Compound & Space group & System & Functional & Remark & Result \\
\hline
Hf2OCl5 & I4/mmm & -1% biaxial strain in the (001) plane & HSE06 & - & near-Fermi-level density of states (DOS, window half-width ≈ 0.2 eV) 0.236 states/eV per atom \\
CdAl4As2P2S & Pm & - & optB88-vdW & - & calculated energy gap 1.49 eV \\
Hf₃VFe₄ & P4/mmm & - & r2SCAN & doubtful & mean atomic volume 15.0 Å³/atom \\
In₂Ga₅P₆Sb & R3m & +1.5% biaxial strain in the (0001) plane & r2SCAN & - & E_strained − E_unstrained 4.917 meV per atom; average in-plane stress (tensile positive) 2.332 GPa \\